First-principles data

wurtzite AlN (P63mc), Ni on Al's site, charge +1, spin 1, about C3v symmetry, nucleus: Al with 4 N at 1.88 to 1.90 Å, 3.14 Å from the atom with the most spin, mean of 6 alike | PBEsol on HSE06 geometries (remark: may be spin-contaminated; the sign means little, as η is near 1) | quadrupole coupling constant CQ(²⁷Al) 2.30 MHz